Within r2SCAN meta-GGA, orthorhombic NbNiSi in Cmcm is found to have a shear modulus of elasticity of 135 GPa and a Young's modulus of elasticity of 339 GPa. Nb2Tc in I4/mmm was studied in r2SCAN meta-GGA, where its bulk modulus B0 equals 225 GPa. hexagonal MgInSiN3 in P6_1 was studied in r2SCAN meta-GGA, where its mass density equals 4.82 g cm⁻³, its energy above the convex hull of competing phases equals 82 meV per atom and its cohesive energy equals 4.72 eV atom⁻¹. Within r2SCAN+rVV10, orthorhombic Zn3SnO5 in Pmma is found to have a formation energy of -1.74 eV atom⁻¹. Within r2SCAN meta-GGA, the (010) facet of orthorhombic Fe2GeO5 in Pbam is found to have a surface energy of 0.91 J/m². Within r2SCAN+DMFT at 600 K, monoclinic V2Se9 in C2/c is found to have a relative DMFT spectral weight of the magnetic ions at the poorer gap edge (taken as 0 for no gap or a gap set by a wide band) of 0.00 %. MnPdAl in P4/mmm was studied in r2SCAN meta-GGA, where its mean atomic volume equals 14.6 Å³/atom. LiMnSe2 in P-31m was studied in r2SCAN meta-GGA, where its formation energy equals -0.98 eV atom⁻¹. Zn3HfPN5 in Pna21 was studied in r2SCAN+rVV10, where its formation energy equals -0.82 eV atom⁻¹. Within HSE06 hybrid DFT, monoclinic WTeSe in Cm is found to have a theoretical direct band gap of 1.61 eV. Within r2SCAN meta-GGA, Ta4Nb2Mn7 in R-3m is found to have a formation energy of -0.06 eV atom⁻¹. cubic Cu3O4 in Fm-3m was studied in r2SCAN meta-GGA, where its net magnetic moment μ equals 0.14 Bohr magnetons per atom. Within r2SCAN+rVV10, cubic Cs2Pb2O3 in I2_13 is found to have a net magnetic moment μ of 0.00 Bohr magnetons per atom. Within r2SCAN+rVV10, monoclinic LaAsSe in C2/m is found to have an energy above the convex hull of competing phases of -76 meV per atom. hexagonal Hg2W9O27 in P-62m was studied in HSE06 hybrid DFT, where its net magnetic moment μ equals 0.03 Bohr magnetons per atom. orthorhombic Sc2SnS4 in Cmc2_1 was studied in r2SCAN+rVV10, where its theoretical Eg equals 0.80 eV.